Simulation summary

At the r²SCAN on r²SCAN+rVV10 geometries level, a free-standing (011) film of 8 cation layers cut from polar orthorhombic (Pca21) Hf0.5Zr0.5O2 (polar axis c, Hf and Zr in alternate planes, with 4 H2O taken up on each face per 37 Å² cell) (remark: not checked against measurements; includes the effect of the field from its faces' net charge) shows a slab energy in excess of the bulk crystal and free H2O at 0 K, divided by the total area of both surfaces of -0.328 J m-2 and a total energy referenced to the bulk monoclinic (P21/c) crystal and isolated H2O molecules at T = 0 K of -41.3 meV per cation.